Simulation summary

According to HSE06@PBE, Sr2HfZrO6 in I4/m has a theoretical minimum direct band gap of 5.831 eV.